With RPBE//rev-vdW-DF2, we obtain for Al(EtCp)(CH3)2 adsorbed on Al-terminated RuAl(100) (remark: the same calculation in rev-vdW-DF2 missed its lab check) an E_ads (negative if bound) of -0.22 eV and a formation energy (reference species: Al(s), CH₄(g), H₂(g)) of 9.12 eV.
Calculations on CF₂/θ-TaN(0001) with a full monolayer of NH on the next-layer N positions (not dissociated, surface concentration 1.12E14 cm-2) with rev-vdW-DF2 (remark: not checked against measurements; an idealized termination; at best metastable, as a reacted form is lower in r2SCAN+rVV10; a bond of the surface opens) yield an adsorption energy E_ads (negative = exothermic) of -1.72 eV.